Computed values

[DD-PBE0 on HSE06 geometries] monoclinic zirconia in P21/c, No. 14, Hf_Zr-C_O, charge +3, spin 1/2, on the O site with 3 Zr at a mean 2.09 Å, about C1 symmetry, nucleus: Zr with 6 O at 2.06 to 2.21 Å and 1 C at 2.33 Å, 2.33 Å from the atom with the most spin (remark: the isotropic part lacks core polarization): axial ⁹¹Zr hyperfine coupling b (A∥ = a + 2b) = -11.9 MHz